Cs4PbO3 (P21) by r2SCAN+rVV10 => elastic constant C11 38.9 GPa, elastic constant C12 10.8 GPa, elastic constant C13 19.2 GPa, elastic constant C22 37.4 GPa, elastic constant C23 14.1 GPa, elastic constant C33 31.0 GPa
monoclinic Y(IO3)3 (P2_1/c, monoclinic) by r2SCAN => elastic constant C11 101 GPa, elastic constant C12 11.4 GPa, elastic constant C13 12.6 GPa, elastic constant C22 38.0 GPa, elastic constant C23 12.0 GPa, elastic constant C33 56.9 GPa
alpha-Ga4GeO8 by r2SCAN => elastic constant C44 77.5 GPa, elastic constant C55 70.1 GPa, elastic constant C66 98.7 GPa, elastic constant C15 -27.3 GPa, elastic constant C25 -12.8 GPa, elastic constant C35 -16.0 GPa
cubic Ca3FeScSi3O12 (Ia-3, cubic) by r2SCAN+U => elastic constant C11 278 GPa, elastic constant C12 85.0 GPa, elastic constant C44 77.0 GPa
monoclinic CaSnI4 (C2/m, monoclinic) by r2SCAN+rVV10 => elastic constant C11 21.6 GPa, elastic constant C12 5.9 GPa, elastic constant C13 11.6 GPa, elastic constant C22 31.9 GPa, elastic constant C23 11.5 GPa, elastic constant C33 23.8 GPa
orthorhombic Pd2GeAs (Pmc2_1, orthorhombic) by r2SCAN => elastic constant C11 152 GPa, elastic constant C12 102 GPa, elastic constant C13 105 GPa, elastic constant C22 163 GPa, elastic constant C23 109 GPa, elastic constant C33 177 GPa
P4N4Cl8 (K form) by r2SCAN+rVV10 => elastic constant C11 29.0 GPa, elastic constant C12 5.8 GPa, elastic constant C13 2.9 GPa, elastic constant C33 28.6 GPa, elastic constant C44 6.1 GPa, elastic constant C66 11.3 GPa
tetragonal Ti2MnFeIr2Ga2 (P-4m2, tetragonal) by r2SCAN => elastic constant C11 290 GPa, elastic constant C12 57.5 GPa, elastic constant C13 157 GPa, elastic constant C33 196 GPa, elastic constant C44 122 GPa, elastic constant C66 32.5 GPa
Ru2Sb3As (Pm) by r2SCAN => elastic constant C44 57.5 GPa, elastic constant C55 126 GPa, elastic constant C66 106 GPa, elastic constant C15 -2.8 GPa, elastic constant C25 -1.7 GPa, elastic constant C35 -6.6 GPa
tetragonal Mg5Au4Ga4 (I4/m, tetragonal) by r2SCAN => elastic constant C16 -14.6 GPa
orthorhombic CaCu (Cmcm, orthorhombic) by r2SCAN => elastic constant C44 25.1 GPa, elastic constant C55 21.2 GPa, elastic constant C66 25.7 GPa
monoclinic BaSr2RuO6 (P2_1/c, monoclinic) by r2SCAN => elastic constant C46 -5.8 GPa
triclinic Cr(SO4)F (P-1, triclinic) by r2SCAN+U => elastic constant C11 149 GPa, elastic constant C12 25.5 GPa, elastic constant C13 44.6 GPa, elastic constant C22 115 GPa, elastic constant C23 30.4 GPa, elastic constant C33 146 GPa
monoclinic BaSn2O2(OH)2 (P2_1/m, monoclinic) by r2SCAN+rVV10 => elastic constant C44 8.1 GPa, elastic constant C55 16.6 GPa, elastic constant C66 9.8 GPa, elastic constant C15 -8.9 GPa, elastic constant C25 -5.8 GPa, elastic constant C35 -7.6 GPa
Cr2AlC MAX phase (P6_3/mmc, hexagonal) by r2SCAN => elastic constant C11 347 GPa, elastic constant C12 64.7 GPa, elastic constant C13 82.8 GPa, elastic constant C33 347 GPa, elastic constant C44 130 GPa
yttrium aluminium monoclinic (Y4Al2O9) by r2SCAN => elastic constant C11 235 GPa, elastic constant C12 88.5 GPa, elastic constant C13 99.1 GPa, elastic constant C22 257 GPa, elastic constant C23 103 GPa, elastic constant C33 215 GPa
orthorhombic Ca2Pd2Ga (Immm, orthorhombic) by r2SCAN => elastic constant C44 19.9 GPa, elastic constant C55 22.4 GPa, elastic constant C66 40.0 GPa
cubic Cr3B7O13Br (F-43c, cubic) by r2SCAN+U => elastic constant C11 346 GPa, elastic constant C12 80.6 GPa, elastic constant C44 92.9 GPa
monoclinic Ca2Pt6Si (C2/m, monoclinic) by r2SCAN => elastic constant C46 -3.5 GPa
monoclinic Ca4PtZn (C2/c, monoclinic) by r2SCAN (remark: elastically unstable) => elastic constant C11 63.5 GPa, elastic constant C12 11.9 GPa, elastic constant C13 14.6 GPa, elastic constant C22 53.8 GPa, elastic constant C23 19.6 GPa, elastic constant C33 56.5 GPa
Tutton salt K2Co(SeO4)2·6H2O by r2SCAN+U => elastic constant C46 -0.2 GPa
orthorhombic CsN3O4 (Pca2_1, orthorhombic) by r2SCAN => elastic constant C11 30.4 GPa, elastic constant C12 7.1 GPa, elastic constant C13 9.5 GPa, elastic constant C22 22.6 GPa, elastic constant C23 8.6 GPa, elastic constant C33 24.7 GPa
tetragonal Mg4NiAu3 (P4/mmm, tetragonal) by r2SCAN => elastic constant C11 113 GPa, elastic constant C12 83.9 GPa, elastic constant C13 82.7 GPa, elastic constant C33 122 GPa, elastic constant C44 60.5 GPa, elastic constant C66 62.7 GPa
monoclinic ScGaAl2S6 (C2/c, monoclinic) by r2SCAN => elastic constant C11 121 GPa, elastic constant C12 38.1 GPa, elastic constant C13 55.6 GPa, elastic constant C22 114 GPa, elastic constant C23 63.5 GPa, elastic constant C33 138 GPa